compound  space group  system  functional  remark  result
WMoPt4  -  (110) surface slab, ~8 Å thick, outermost Mo replaced by Fe  r2SCAN  doubtful  density of states within about 0.2 eV of the Fermi energy 0.860 states/eV per atom
ZrTi3N2(010) surface  No. 38  d_slab = 10.4 Å  LDA  -  density of states within about 0.2 eV of the Fermi energy 0.783 states/eV per atom
CoV  No. 221  -  N12  -  density of states within about 0.2 eV of the Fermi energy 1.133 states/eV per atom; average v_F 2.580 10⁵ m/s; spin polarisation in the vicinity of the Fermi level 62.79 %; largest atomic spin magnetic moment 1.170 Bohr magnetons
Sc4STe5(100) surface  No. 12  d_slab = 8.4 Å  r2SCAN  -  density of states within about 0.2 eV of the Fermi energy 0.205 states/eV per atom
PdCuGa(100) surface  No. 107  d_slab = 4.6 Å  r2SCAN  -  density of states within about 0.2 eV of the Fermi energy 0.418 states/eV per atom
BaCo2Si2  -  (101) surface slab, ~11 Å thick, indexed on the ordered crystal's axes  r2SCAN  -  density of states within about 0.2 eV of the Fermi energy 0.474 states/eV per atom
TaRh  -  (001) surface slab, approximately 11 Å in thickness, {0001}-oriented with respect to the parent hexagonal axes  PBEsol  -  density of states within about 0.2 eV of the Fermi energy 0.864 states/eV per atom
Ti2TaAl9(100) surface  No. 12  d_slab = 20.5 Å  BEEF-vdW  -  density of states within about 0.2 eV of the Fermi energy 0.482 states/eV per atom